r2SCAN+rVV10 run on SrB2Se6 (space group No. 36) finished: spontaneous polarisation = 8.2 μC/cm², switching barrier upper bound = 4.7 meV/atom, polar well depth upper bound = 4.7 meV/atom, ideal switching field upper bound = 6.0 MV/cm, non-polar reference's energy above the crystal = 4.7 meV/atom
HSE06 + SOC run on BiSe2 (space group No. 12) finished: undoped Seebeck coefficient (best conducting, 300 K) = -218 μV/K, undoped Seebeck coefficient (best conducting, 600 K) = -70 μV/K, undoped Seebeck coefficient (best conducting, 900 K) = -8 μV/K, undoped Seebeck coefficient (second, 300 K) = -506 μV/K, undoped Seebeck coefficient (second, 600 K) = -267 μV/K, undoped Seebeck coefficient (second, 900 K) = -202 μV/K
DFT-r2SCAN run on In5AgTe4Se4 (space group No. 111) (remark: By 300 K the gap moves by over half of itself, which is too much for a theory of second order) finished: rms displacement along one axis (Te, 0 K) = 4.3 pm, rms displacement along one axis (Te, 300 K) = 13.2 pm
DFT-r2SCAN run on Mg3As2O8 (space group No. 14) finished: static permittivity = 5.6